First-principles data

Ti2WMoS8 in Pmm2, neutral Mo-on-Ti antisite (site 1 of 2), 24-atom cell by LDA (VWN) → DOS within ~0.4 eV of E_F 0.534 states/eV per atom
SnSi5C2Ge4 in P1, neutral Si vacancy (site 4 of 5), 24-atom cell by DFT (LDA) → DOS within ~0.4 eV of E_F 0.155 states/eV per atom
AuNi4Ti in No. 216 by DFT-r2SCAN → DOS within ~0.4 eV of E_F 0.712 states/eV per atom
MoO6UV in No. 8 by DFT-r2SCAN (remark: doubtful) → DOS within ~0.4 eV of E_F 0.403 states/eV per atom, spin polarisation of the electronic states near the Fermi level 99.41 %
Ge6Ru7Zr4 in No. 229, Pb_Ge center, 1/12 substitution by DFT-r2SCAN → DOS within ~0.4 eV of E_F 0.486 states/eV per atom
cubic perovskite FeO3Sr by PBEsol+SOC → DOS within ~0.4 eV of E_F 0.247 states/eV per atom, highest spin moment of any atom 2.770 μB, max. abs. orbital moment on a single atom 0.019 μB [lab value: ordered moment 2.7 μB (cubic perovskite, for Fe, 77 K, stoichiometric, helical order)]
Sc3CoAu2 in P4/mmm, Nb substituting for Sc (13-fold site), 1 in 12 by DFT-r2SCAN → DOS within ~0.4 eV of E_F 0.619 states/eV per atom, spin polarisation of the electronic states near the Fermi level 12.12 %, highest spin moment of any atom 1.514 μB
AlMoN2Ta2 in No. 11, Zr_Ta center (site 1 of 2), 1/8 substitution by DFT-HSE06 → DOS within ~0.4 eV of E_F 0.247 states/eV per atom
Hf3S10TaZr in No. 156, v_S (q = 0) center (site 5 of 10), 45-atom host supercell by DFT-PBEsol → DOS within ~0.4 eV of E_F 0.352 states/eV per atom
B2 RhAl in Pm-3m, Li substituting for Rh, 1 in 32 by DFT-r2SCAN → DOS within ~0.4 eV of E_F 0.283 states/eV per atom
Mg3Hf2 in R-3m, neutral Hf vacancy, 35-atom cell by MVS → DOS within ~0.4 eV of E_F 0.490 states/eV per atom
Al3Ga3Ti4Zn2 in No. 8 by DFT (LDA) → DOS within ~0.4 eV of E_F 0.475 states/eV per atom
NbW5Mo2 in I4/mmm, neutral W vacancy (next to 8 W), 32-atom cell by HISS → DOS within ~0.4 eV of E_F 0.384 states/eV per atom
Y2BiO2 in I4/mmm, Hf substituting for Y, 10% Hf by r2SCAN+SOC → DOS within ~0.4 eV of E_F 0.123 states/eV per atom
MoN in No. 194 by DFT-HSE06 → DOS within ~0.4 eV of E_F 0.310 states/eV per atom
Hf5N6Sc in No. 12, v_N (q = 0) center (site 1 of 2), 36-atom host supercell by DFT-r2SCAN → DOS within ~0.4 eV of E_F 0.293 states/eV per atom
Fe3Ga in No. 223, Mn_Fe center, 1/24 substitution by DFT-r2SCAN → DOS within ~0.4 eV of E_F 0.610 states/eV per atom, spin polarisation of the electronic states near the Fermi level -35.85 %, net μ_spin per cell 61.51 μB, highest spin moment of any atom 3.229 μB
PdRhV6 in No. 200 by DFT-r2SCAN → DOS within ~0.4 eV of E_F 1.089 states/eV per atom
CaCu2Sr2 in No. 127 by r2SCAN+SOC → DOS within ~0.4 eV of E_F 0.624 states/eV per atom
Rh9Sc2Ta in No. 123 by BEEF-vdW → DOS within ~0.4 eV of E_F 0.905 states/eV per atom
B2GaMg2Rh5 in No. 127 by rev-vdW-DF2 → DOS within ~0.4 eV of E_F 0.287 states/eV per atom
1T-HfTe2 in P-3m1, Al substituting for Hf, 1 in 9 by r2SCAN+rVV10 → DOS within ~0.4 eV of E_F 0.196 states/eV per atom
Cu2La2O5 in No. 55, Zr_La center, 1/8 substitution by r2SCAN+SOC → DOS within ~0.4 eV of E_F 0.257 states/eV per atom
Cu2Mg4Y in No. 166, Y_Mg (q = 0) center (4-fold site), 28-atom host supercell by DFT-r2SCAN → DOS within ~0.4 eV of E_F 0.458 states/eV per atom